Calculations on one NO molecule in densified amorphous SiO2 with rev-vdW-DF2 on r²SCAN+rVV10 geometries (remark: not checked against measurements; the glass is a bond-switching model; the search can miss sites where the gas takes an electron or reacts; in some cells a lower path may be missing) yield a median Ea for permeation (highest transition state on the easiest route through the glass vs. the free gas, n = 5 cells) of 1.64 eV and an activation energy for diffusion, from the most stable site to the top of the easiest path through the glass (median of 5 cells) of 1.71 eV.